Simulation summary

NpPa2Rb3Te6 (C2/m, no. 12) by r2SCAN+rVV10 => sizes of spin moments (with spin-orbit coupling, Pa) 1.36 μB, sizes of spin moments (with spin-orbit coupling, Np) 3.80 μB
CdH6Na4 (Cc, no. 9) by r2SCAN shifted to the HSE06 gap => refractive index at long wavelengths 1.66, electronic permittivity 2.75, refractive index at 589 nm 1.71, birefringence at long wavelengths 0.018, birefringence at 589 nm 0.020, Abbe number 20